Computed values

* quartz (SiO₂) (P3₂21), nitrogen–copper complex (N_O–Cuᵢ), charge -1, spin 1/2, about C1 symmetry, nucleus: O with 2 Si at 1.60 to 1.71 Å, 2.74 Å from the atom with the most spin: DD-PBE0 on HSE06 geometries (remark: this charge is never the stable one) isotropic ¹⁷O hyperfine coupling a -107 MHz, axial ¹⁷O hyperfine coupling b (A∥ = a + 2b) -22.3 MHz, quadrupole coupling eQVzz/h of ¹⁷O -4.70 MHz, net spin on the atom (in its Voronoi cell) 0.139 electrons
* monoclinic HfO2 (P21/c), interstitial N next to interstitial N, charge -1, spin 1/2, about Ci symmetry, nucleus: O with 3 Hf at 2.03 to 2.22 Å and 1 N at 2.18 Å, 2.18 Å from the atom with the most spin, mean of 2 alike: DD-PBE0 on HSE06 geometries isotropic ¹⁷O hyperfine coupling a 1.78 MHz, axial ¹⁷O hyperfine coupling b (A∥ = a + 2b) 0.17 MHz, quadrupole coupling eQVzz/h of ¹⁷O 1.87 MHz, net spin on the atom (in its Voronoi cell) -0.002 electrons